We ran transition-state theory with Eckart tunneling on ωB97M-V//ωB97X-D3(BJ) on the gas-phase ligand-exchange reaction ZrCl4 + Si2H6 → ZrHCl3 + SiH3SiH2Cl (remark: not checked against measurements) and found that its log10 of the per-collision reaction probability at 100 °C in the high-pressure limit is -20.7, its log10 of the per-collision reaction probability at 200 °C in the high-pressure limit is -17.4, its log10 of the per-collision reaction probability at 300 °C in the high-pressure limit is -15.2 and its log10 of the per-collision reaction probability at 400 °C in the high-pressure limit is -13.6.
When atomic P on the Ir(111) surface (1.7 P atoms/nm², most stable site) is calculated with rev-vdW-DF2 (remark: this method missed its lab check on pure metals), the adsorption energy of P relative to gas-phase PH3 − 3/2 H2 (negative = exothermic) is -2.39 eV.
We ran binary-encounter-Bethe (BEB) theory on Hartree-Fock orbitals with an ωB97M-V threshold on gaseous Ti(NEtMe)4 (name: tetrakis(ethylmethylamido)titanium) (remark: not checked against measurements; Hartree-Fock's electronic state may differ from DFT's) and found that its total ionisation cross section σ_ion for 8 eV electrons is 0.299 Å², its total ionisation cross section σ_ion for 10 eV electrons is 1.35 Å², its total ionisation cross section σ_ion for 12 eV electrons is 2.69 Å², its total ionisation cross section σ_ion for 15 eV electrons is 6.16 Å², its total ionisation cross section σ_ion for 20 eV electrons is 15.6 Å² and its total ionisation cross section σ_ion for 30 eV electrons is 30.0 Å².
When the aqueous equilibrium [Bi(HO2)2(H2O)4]⁺ + HO2⁻ ⇌ [Bi(HO2)2(H2O2)(OH)] + 3 H2O (ligand, in any protonation state: peroxide) is calculated with DLPNO-CCSD(T)/CBS//B3LYP-D4 plus ωB97M-V/SMD solvation with no outer waters (remark: the same calculation in ωB97M-V/SMD missed its lab check; the method's mean absolute error on like measurements is 9.5 log units), the log10 of the complex formation constant at 25 °C is 20.3.
We ran r2SCAN+rVV10 with PBEsol's Born charges and ε∞ on a perovskite cell of 8 BaTiO3 units with 5 of its titanium atoms replaced by hafnium (one quasi-random cell, stress-free, space group Amm2, pseudocubic axes a ≤ b ≤ c, single domain at 0 K and fixed strain) (remark: this method missed its lab check; the cell is polar, so this may be a frozen ferroelectric's response) and found that its smallest eigenvalue of the static dielectric tensor is 42.8, its median eigenvalue of the static permittivity tensor ε_s is 46.3 and its static relative permittivity ε_r (maximum principal value) is 59.7.
When Co grown pseudomorphically on Mo(100) (3 ML) is calculated with r2SCAN+rVV10 (remark: the slab's magnetism may be an artefact), the work function is 4.43 eV, the shortest interfacial bond length to substrate Mo is 2.63 Å, the first-layer Bader charge per atom is -0.16 e, the surface-layer spin moment per atom, magnitude, from Hirshfeld analysis is 2.27 μB and the first moment of the top layer's d-projected DOS relative to E_F is -2.18 eV.
When CH2CHCHC on Si-terminated NbSi2(10-12) is calculated with rev-vdW-DF2, the shortest adsorbate-to-substrate C–Si bond distance is 1.82 Å, the shortest adsorbate-to-substrate C–Nb bond distance is 2.20 Å, the length of the longest C-C bond within the adsorbed species is 1.49 Å and the longest intra-adsorbate C-H bond length is 1.10 Å.
We ran HSE06 (relaxed in HSE06) on fluorine incorporated in place of oxygen in a low-density amorphous InGaZnO4 network (mass density 5.24 g/cm³) (site: O, original bonds: O–Ga 1.84 Å, O–Ga 1.84 Å, O–Zn 2.04 Å) (remark: a learned potential made the glass; not checked against measurements; one site in one model; the ion has left its site, so it's more like an interstitial near a neutral vacancy) and found that its E_c − ε(+/-) is -0.43 eV.